Computed values

ωB97X-D3(BJ) run on gaseous AlMe2(OtBu), name: (tert-butoxo)dimethylaluminium finished: Hirshfeld charge on the Al atom = 0.60 e, Hirshfeld charge on each methyl ligand = -0.19 e, Hirshfeld charge on the tert-butoxo ligand = -0.23 e
ωB97X-D3(BJ) run on gaseous AlMe(NMe3)⁺, doublet, cation of: methyl(trimethylamine)aluminium finished: Hirshfeld charge on the Al atom = 0.56 e, Hirshfeld charge on the methyl ligand = -0.07 e, Hirshfeld charge on the trimethylamine ligand = 0.51 e, Hirshfeld spin population on the Al atom = 0.75, Hirshfeld spin population on the methyl ligand = 0.14, Hirshfeld spin population on the trimethylamine ligand = 0.1
ωB97X-D3(BJ) run on gaseous AlF(OH)2⁻, doublet, anion of: fluorodihydroxoaluminium finished: Hirshfeld charge on the Al atom = 0.13 e, Hirshfeld charge on the F atom = -0.39 e, least positive Hirshfeld charge on one hydroxo ligand = -0.38 e, most positive Hirshfeld charge on one hydroxo ligand = -0.36 e, Hirshfeld spin population on the Al atom = 0.80, Hirshfeld spin population on the F atom = 0.04
ωB97X-D3(BJ) run on gaseous AlF3(OMe2), name: (dimethyl ether)trifluoroaluminium finished: Hirshfeld charge on the Al atom = 0.59 e, Hirshfeld charge on each F atom = -0.32 e, Hirshfeld charge on the dimethyl ether ligand = 0.36 e